Computed values

Calculations on CaLa2Si2S2 [R-3m] with anisotropic Eliashberg theory in r²SCAN yield a superconducting transition temperature from anisotropic Eliashberg theory with the r2SCAN functional of 1.4 K.
Calculations on tetragonal In11S16 [No. 115] with anisotropic Eliashberg theory in r²SCAN yield a superconducting transition temperature from anisotropic Eliashberg theory with the r2SCAN functional of 1.5 K.